Calculated properties

PBE run on In2AlAsSb2 in Imm2, -4.5% biaxial strain parallel to (001) finished: mean in-plane normal stress in the tension-positive convention = -3.457 GPa